Computed values

Calculations on the reaction Mo(MeCp)(CO)2(NO) → Mo(MeCp)(CO)(NO)* + CO (Mo(MeCp)(CO)2(NO) = dicarbonyl(methylcyclopentadienyl)(nitrosyl)molybdenum) on SiOCH, modeled as methylated amorphous SiO2 with 2.8 Si-CH3 and 1.4 OH per nm² (1.45 nm² cell, gas at 10 Pa) with transition-state theory on rev-vdW-DF2//r2SCAN+rVV10 (remark: this method missed its lab check on sticking probabilities; from a constrained structure, not a true saddle; one patch of a glass that a learned potential made; the slab may have a lower form; with estimated vibrations) yield a log10 of the site-normalised net rate (s⁻¹) at 150 °C, parallel reactions not considered of -14.7, a log10 of the site-normalised net rate (s⁻¹) at 250 °C, parallel reactions not considered of -12.2, a log10 of the site-normalised net rate (s⁻¹) at 350 °C, parallel reactions not considered of -10.6 and a log10 of the site-normalised net rate (s⁻¹) at 450 °C, parallel reactions not considered of -9.3.